First-principles data

Task: estimate the r²SCAN on HSE06 geometries result for the Pt_Si–Naᵢ complex in diamond cubic Si (Fd3̄m, cubic) (charge 0, spin 1/2, about C1 symmetry, nucleus: Pt with 4 Si at 2.32 to 2.38 Å and 1 Na at 2.67 Å, part of the defect and with the most spin) (remark: transition-metal guests' couplings missed their lab check; the ground state is unsure; the orbital term is left out, and may be large; in a test radical the isotropic part was over 25% off the all-electron value).
Answer: ¹⁹⁵Pt dipolar hyperfine constant A_dip (A∥ = A_iso + 2A_dip) 229 MHz